Calculated properties

Within r2SCAN, ilmenite-type CuVO3 (R-3, rhombohedral) is found to have an effective mass of electrons of 1.71 m_0.
Sn2GeSiO8 (C2, monoclinic) was studied in PBEsol, where its effective mass of electrons equals 0.46 m_0.
Within r2SCAN+rVV10, Cs2LiFeCl6 (Fm-3m, cubic) (remark: not the ground state; doubtful) is found to have an effective mass of electrons of 3.78 m_0.
Si5CGe4 (I-4) was studied in PBEsol, where its effective mass of electrons equals 0.25 m_0.
Within rVV10, Ir2I5Br (Cm) is found to have an effective mass of electrons of 0.77 m_0.
Within r2SCAN+D3(BJ)+SOC, Cs2ZnSnTe2Se2 (C2, monoclinic) (remark: doubtful) is found to have an effective mass of electrons of 0.50 m_0.
Na2AgAsS4 (Pmn2_1, orthorhombic) was studied in r2SCAN, where its effective mass of electrons equals 0.37 m_0.
Within HSEsol+SOC, a sheet of Hf2ZrS3Se3 (P31m) (1 layer) is found to have an effective mass of electrons of 0.40 m_0.
BaSrSn4O6 (Amm2, orthorhombic) was studied in r2SCAN, where its effective mass of electrons equals 0.21 m_0.
Within r2SCAN+D3(BJ), a sheet of Ga6Te2Se3S (Cm) (2 layers) is found to have an effective mass of electrons of 0.30 m_0.
Within r2SCAN, Cs3Rb2AuSb2 (R-3m) is found to have an effective mass of electrons of 0.22 m_0.
HfP2O6ClF (P3m1, trigonal) was studied in SCAN+rVV10 (remark: doubtful), where its effective mass of electrons equals 1.04 m_0.
Within OFR2, Cu4Cd2TiSnSe4Te4 (Amm2, orthorhombic) (remark: doubtful: the gap is so narrow that the bands may be inverted) is found to have an effective mass of electrons of 0.08 m_0.
Within PBEsol, Cr2CuAgSbS6 (C2) is found to have an effective mass of electrons of 0.49 m_0.
Within r2SCAN, CaSnSeO6 (P312, trigonal) is found to have an effective mass of electrons of 0.48 m_0.
Pb5S3Se2 (I4/mmm, tetragonal) was studied in r2SCAN+rVV10, where its effective mass of electrons equals 0.16 m_0.
Within HSE06, MgCdZnS3 (P6_3mc, hexagonal) is found to have an effective mass of electrons of 0.20 m_0.
Within r2SCAN, Li3Lu3Se5S (Cm, monoclinic) (remark: doubtful) is found to have an effective mass of electrons of 0.43 m_0.
Within r2SCAN, a two-dimensional crystal of AsSeCl (C2/m, monoclinic) (1 monolayer) is found to have an effective mass of electrons of 0.54 m_0.
Cs2MgSnTe4 (I-42m, tetragonal) was studied in PBEsol+D3(BJ), where its effective mass of electrons equals 0.50 m_0.
Within PBEsol, Cs2K2CdP2 (R-3m, rhombohedral) is found to have an effective mass of electrons of 0.30 m_0.
Within r2SCAN, PbCd3SSe3 (Pmm2) is found to have an effective mass of electrons of 0.43 m_0.
Within r2SCAN, LuAlH4F2 (I4/mmm) is found to have an effective mass of electrons of 0.70 m_0.
Within LDA, CaZnPH (R-3m, rhombohedral) is found to have an effective mass of electrons of 0.43 m_0.
Within PBEsol, Sr3SnGe2F18 (R32) is found to have an effective mass of electrons of 0.71 m_0.
Within PBEsol, InGa4P5 (I-4m2, tetragonal) is found to have an effective mass of electrons of 0.17 m_0.
Within r2SCAN, BaSnO2 (Pmmn, orthorhombic) (remark: doubtful) is found to have an effective mass of electrons of 0.95 m_0.
half-Heusler NaCdAs was studied in HSE06 (remark: doubtful: the gap is so narrow that the bands may be inverted), where its effective mass of electrons equals 0.02 m_0.
Within AM05, KNa2Au3P2 (R-3m, rhombohedral) is found to have an effective mass of electrons of 0.23 m_0.
Cs2HfBr5I (I4mm, tetragonal) was studied in mTASK (remark: doubtful), where its effective mass of electrons equals 2.04 m_0.
CsPbTlCl6 (P312) was studied in r2SCAN, where its effective mass of electrons equals 1.87 m_0.
Within r2SCAN, Sr3SiN3 (R-3) (remark: doubtful: the gap is so narrow that the bands may be inverted) is found to have an effective mass of electrons of 1.53 m_0.